Nb3TaAsP3 (Pmm2, orthorhombic) was studied in AM05 (remark: doubtful: it includes the strain energy of another functional's geometry), where its ΔH_f equals -0.99 eV atom⁻¹.